Calculated properties

* Sc4AlN3 in P63/mmc, Ga substituting for Al, 25% Ga: BEEF-vdW near-Fermi-level density of states (DOS, window half-width ≈ 0.4 eV) 0.260 states/eV per atom
* CoCuAl<sub>2</sub> in Fm-3m: DFT-LDA near-Fermi-level density of states (DOS, window half-width ≈ 0.4 eV) 0.515 states/eV per atom
* WAl12 in Im-3, Rh substituting for W, 1 in 4: MS0 (remark: doubtful) near-Fermi-level density of states (DOS, window half-width ≈ 0.4 eV) 0.275 states/eV per atom
* YbNi<sub>4</sub>B in P6/mmm: HSE06 hybrid DFT near-Fermi-level density of states (DOS, window half-width ≈ 0.4 eV) 0.610 states/eV per atom
* LaZnIn in P6<sub>3</sub>mc, substitutional silver impurity at the indium site (AgIn), 1 in every 8 substituted: HSE06 hybrid DFT near-Fermi-level density of states (DOS, window half-width ≈ 0.4 eV) 0.358 states/eV per atom
* C15 HoPt<sub>2</sub>: r2SCAN meta-GGA near-Fermi-level density of states (DOS, window half-width ≈ 0.4 eV) 1.784 states/eV per atom, spin polarisation in the vicinity of the Fermi level -67.56 %, highest spin magnetic moment among all atomic sites 3.491 μ_B
* ScNiCu in I4mm, substitutional manganese impurity at the copper site (MnCu), 1 in every 9 substituted: r2SCAN+rVV10 near-Fermi-level density of states (DOS, window half-width ≈ 0.4 eV) 0.653 states/eV per atom, spin polarisation in the vicinity of the Fermi level -8.19 %, net spin magnetization integrated over the cell 5.04 μ_B, highest spin magnetic moment among all atomic sites 3.924 μ_B
* Ni<sub>3</sub>CuAl<sub>4</sub> in Im-3m: DFT-LDA near-Fermi-level density of states (DOS, window half-width ≈ 0.4 eV) 0.339 states/eV per atom
* Hf4ZrSe8Te2 in P3m1, neutral Se vacancy (site 5 of 8), 45-atom cell: rVV10 near-Fermi-level density of states (DOS, window half-width ≈ 0.4 eV) 0.323 states/eV per atom
* Ca<sub>4</sub>PtBiO in I4mm, substitutional sulfur impurity at the oxygen site (SO), 1 in every 5 substituted: optB88-vdW near-Fermi-level density of states (DOS, window half-width ≈ 0.4 eV) 0.334 states/eV per atom
* CaNi<sub>4</sub>Ga<sub>8</sub> in C2/m, substitutional aluminum impurity at the nickel site (AlNi), 1 in every 8 substituted: HSE06 hybrid DFT near-Fermi-level density of states (DOS, window half-width ≈ 0.4 eV) 0.249 states/eV per atom
* MgRuIrSn in F-43m, neutral Ru vacancy, 32-atom cell: r2SCAN meta-GGA near-Fermi-level density of states (DOS, window half-width ≈ 0.4 eV) 0.445 states/eV per atom
* Nb5Te4 in I4/m, Se substituting for Te, 1 in 12: rev-vdW-DF2 near-Fermi-level density of states (DOS, window half-width ≈ 0.4 eV) 0.646 states/eV per atom
* LaZrNi<sub>8</sub>B<sub>2</sub> in P6/mmm, neutral boron-site vacancy (VB), 36 atoms per supercell: DFT (PBEsol) near-Fermi-level density of states (DOS, window half-width ≈ 0.4 eV) 0.625 states/eV per atom
* Zr<sub>10</sub>Mo<sub>10</sub>BC<sub>14</sub> in P1: HISS near-Fermi-level density of states (DOS, window half-width ≈ 0.4 eV) 0.360 states/eV per atom
* LaIr<sub>2</sub>SnGe in P4/nmm, substitutional aluminum impurity at the germanium site (AlGe), 1 in every 8 substituted: GAM near-Fermi-level density of states (DOS, window half-width ≈ 0.4 eV) 0.684 states/eV per atom